Calculated properties

Calculations on UTeO₆ (P2₁/c, No. 14) with DFT-HSE06 yield a calculated minimum direct energy gap of 3.30 eV, a calculated E_g^SOC of 3.03 eV and a calculated smallest same-k valence-to-conduction gap with SOC of 3.09 eV.